{"formula": "monoclinic InGaAl4P4As2", "sg": "No. 5", "xc": "DFT-LDA", "theoretical band gap [eV]": 1.3}
{"formula": "Tl2PbSnTe4", "case": "(100) film, about 7 Å thick ({0001} on the underlying hexagonal axes)", "xc": "DFT (PBEsol)", "theoretical band gap [eV]": 0.0}